Simulation summary

Formula	Symmetry	System	Theory	Theoretical direct band gap [eV]
O4 Rh1 Sb1(110)	I41md, #109	11.6 Å thick layer	PBEsol	0.351